DFT results

compound & system & functional & remark & result \\
\hline
N-adatom 2×2 surface of GaN(0001), covered with H & reaction GaH(g) → GaH* (adsorption of a growth species), cell cross-section 1.05 nm² parallel to the surface & RPBE//r2SCAN+rVV10 & not checked against measurements; a bond of the slab itself opens & energy change on adsorption ΔE -1.69 eV \\
scandium interstitial in amorphous Si$_3$N$_4$ & q = +1, average of the lowest-energy sites of the cells & r²SCAN & a learned potential made the glass; the guest binds to a flaw of the glass in some cells & net atomic charge of Sc from Bader analysis 1.90 e; M$_{tot}$ 0 μ_B \\
polar orthorhombic (Pca21) Hf0.5Zr0.5O2 with Sr on 3.12% of the cation sites and compensating vacancies on 1.56% of the O sites & (001) film at -1% biaxial strain, one quasi-random Zr16Hf15SrO63 cell & HSE06 on r2SCAN+rVV10 geometries & not checked against measurements & calculated bandgap (counting any defect levels) 5.23 eV \\
vitreous GeS$_2$ & reaction Ge-S + HF → Ge-F + H-S of one molecule with one Ge-S bond, attack at the Ge of one GeS4 unit, 2.23 Å bond taken as typical, leaving S shared by 2 Ge with a bridging angle of 109° & PBE0-D3(BJ) on r2SCAN+rVV10 geometries & not checked against measurements; a learned potential made the glass & insertion energy of the intact molecule from the gas phase to a site beside the bond in the empty glass 0.06 eV \\
OH-terminated amorphous SiO$_2$ (4.1 OH nm⁻²) & reaction O-H* + Ir(acac)3 → O-Ir(acac)2* + Hacac (Ir(acac)3 = tris(acetylacetonato)iridium) at a full inhibitor layer of (dimethylamino)trimethylsilane (bound by SiMe3(NMe2) + H* → SiC3H9* + C2H7N; 2.8 per nm²), 1.45 nm² supercell, gas pressure 10 Pa & transition-state theory on optB88-vdW//r2SCAN+rVV10 & not checked against measurements; crowded by its periodic images; from a constrained structure, not a true saddle; one patch of a glass that a learned potential made; the slab has a lower form; with estimated vibrations & Arrhenius activation energy referenced to the adsorbed state at 250 °C 4.77 eV; log10 of the first-order rate constant for reaction of the adsorbed species, in s⁻¹, at 250 °C -35.5 \\
gas-phase reaction ZrCl → Zr + Cl & - & a collision-limit estimate on CCSD(T)//PBE0-D3(BJ) & not checked against measurements; spin-orbit coupling is treated only roughly; a ground state's spin is unsure & log10 of the upper limit to the high-pressure-limit rate constant (s⁻¹) at 200 °C -33.2; log10 of the upper limit to the high-pressure-limit rate constant (s⁻¹) at 300 °C -24.8; log10 of the upper limit to the high-pressure-limit rate constant (s⁻¹) at 400 °C -19.0 \\
W (110), bare & MoF6 adsorbed on a full inhibitor layer of bis(dimethylamino)dimethylsilane (bound by SiMe2(NMe2)2 → SiC4H12N* + C2H6N*; 1.3 per nm²), less one molecule per cell,, cell footprint 1.48 nm² & r2SCAN+rVV10 & - & shortest F–W distance between the molecule and the surface (F in the molecule, W in the surface) 2.02 Å; z(Mo, precursor) − z(top heavy atom, undisturbed layer) -0.9 Å; net QTAIM (Bader) charge of the adsorbed species -1.96 e \\
CHCHCHC(ads) on Al$_3$Ti(110) with Al termination & - & rev-vdW-DF2 & this method missed its lab check & ΔE$_f$ [CH$_4$(g)/H$_2$(g) reference] 4.52 eV \\
hydrogen interstitial (H_i) in a-In-Ga-Zn-O with In:Ga:Zn = 2:1:1 & charge state q = +1, hydroxyl with r(O–In) = 2.10, 2.17, 2.27 Å and r(H···O) = 1.78 Å to the next O & r²SCAN & a learned potential made the glass; this method's wavenumbers just missed their lab check & ω(O-H), harmonic stretch 3107 1/cm; d(O–H) 0.997 Å; Q$_B$(H) 0.61 e \\
amorphous HfO2 on amorphous InGaZnO4 & O vacancy (charge +2; 5.2 Å into the amorphous InGaZnO4 from the interface; nearest its centre are In at 2.1 Å, O at 2.2 Å and O at 2.4 Å) in a stack & PBEsol on HSE06 geometries & atoms' shifts narrowly missed their lab check; one small model of the interface; includes a wider rearrangement of the stack; atoms move off their sites & defect-induced initial-state Ga 2p core-level shift for one atom 3.5 Å from the defect center -0.16 eV; defect-induced initial-state In 3d core-level shift for one atom 3.5 Å from the defect center 0.08 eV; initial-state O 1s core-electron binding energy shift (ΔCEBE) induced by the defect on one atom lying 3.6 Å from its centre, the lower in value of 2 classes at that radius -0.37 eV; defect-induced initial-state O 1s binding-energy shift for one atom 3.6 Å from the defect center (higher-valued of 2 site types at that distance) 0.29 eV; defect-induced initial-state O 1s core-level shift for one atom 3.7 Å from the defect center -0.22 eV \\
the gas-phase dissociative ionization e⁻ + InMe(OSiH3) → In(OSiH3)⁺ + CH3 + 2 e⁻ & - & CCSD(T)//ωB97X-D3(BJ) & not checked against measurements & 0 K thermochemical threshold energy 9.86 eV \\
gas-phase dissociation Ta(vinyl)Cl4⁺ (rearranged) → TaCl4⁺ + C2H3 & - & ωB97M-V//ωB97X-D3(BJ) & not checked against measurements & energy change on dissociation at 0 K 1.07 eV \\